Y2ScAl2In3N8 (Cmm2) | DFT-PBE | calculated density 6.172 g/cm3 | mean distance to the closest neighbouring atom 2.218 angstrom | unit cell dimension a 6.520 angstrom | unit-cell parameter b 9.146 angstrom | cell parameter along the c axis 6.617 angstrom | average distance from Sc to its 6 nearest neighbors 2.247 angstrom
Ca4SiI4 (P-43m) | DFT (LDA) | calculated density 3.231 g/cm3 | mean distance to the closest neighbouring atom 3.005 angstrom | unit cell dimension a 7.098 angstrom | average distance from I to its 4 nearest neighbors 3.184 angstrom